Al1 B1 N2 (space group P-4m2)
functional: r2SCAN meta-GGA
me*: 0.40 m₀

zinc blende ZnS (space group F-43m)
functional: GGA-PBEsol
me*: 0.17 m₀
observed: electron mass 0.34 m_e (zincblende, average mass at zone centre)

In1 K1 Se2 (space group I4/mcm)
functional: GGA-PBEsol
me*: 0.21 m₀

B2 N1 P1 (space group P-4m2), -0.5% biaxial strain parallel to (001)
functional: GFN1-xTB (tight binding)
me*: 0.96 m₀

zinc-blende BP (space group F-43m), +1.2% biaxial strain in the (001) plane
functional: PBEsol+D3(BJ)
me*: 0.31 m₀
observed: unstrained BP (zincblende, F-43m): electron mass 0.67 m_e (300 K)

K1 La1 Te2 (space group R-3m)
functional: DFT-LDA
me*: 0.48 m₀

Ge1 Hf1 O4 (space group I4_1md)
functional: GGA-PBE
me*: 0.33 m₀

Na3As-type Li3P, -1% biaxial strain parallel to (11-20)
functional: GGA-PBE
me*: 0.29 m₀

SiC (space group P3m1)
functional: mBJ
me*: 0.39 m₀
observed: SiC (α, wurtzite, P63mc): electron mass 0.6 m_e

c-BN, -1.2% uniaxial deformation along [110]
functional: WC
me*: 0.38 m₀

Cd2 S1 Se1 (space group P-4m2), -2.4% biaxial strain parallel to (001)
functional: GGA-PBEsol
me*: 0.07 m₀

delafossite AgInO2, under biaxial strain of +1% in the (0001) plane, other dimensions fixed
functional: GGA-PBEsol
remark: doubtful: the gap is so narrow that the bands may be inverted
me*: 0.30 m₀

cubic Na2S
functional: DFT-LDA
me*: 0.27 m₀

Ga1 N2 Sc1 (space group P3m1)
functional: GGA-PBEsol
me*: 0.22 m₀

Ga1 In1 Se4 Tl2 (space group I-42m)
functional: GGA-PBEsol
me*: 0.37 m₀

CdZnS2 (space group P-4m2)
functional: GGA-PBE
me*: 0.14 m₀

Al1 Sb1
functional: GGA-PBE
remark: doubtful
me*: 0.17 m₀
observed: electron mass 0.3 m_e (optical)

rock salt BaSe (space group Fm-3m), 1.5 GPa
functional: optB88-vdW
me*: 0.37 m₀

Al3 As4 Ga1 (space group P-4m2)
functional: GLLB-SC
remark: doubtful
me*: 0.33 m₀

rutile SnO2 (space group P42/mnm), at 3 GPa
functional: GLLB-SC
me*: 0.25 m₀
observed: SnO2 (P42/mnm) at ambient pressure: electron mass 0.3 m_e (density-of-states)

N2 Sc1 Y1 (space group P3m1)
functional: GGA-PBEsol
me*: 0.68 m₀

C1 S3 Zn1 (space group R-3c)
functional: r2SCAN meta-GGA
me*: 0.45 m₀

Be1 S2 Zn1 (space group P-4m2)
functional: SCAN
me*: 0.41 m₀

GaAl2P2As (space group I-4m2)
functional: GGA-PBEsol
remark: doubtful
me*: 0.33 m₀